r²SCAN+U run on Fe₂NaO₄ (P1̄) finished: atomic volume = 11.9 Å^3/atom
r²SCAN+rVV10 run on GaKBr₄ (P2₁2₁2₁) finished: atomic volume = 33.7 Å^3/atom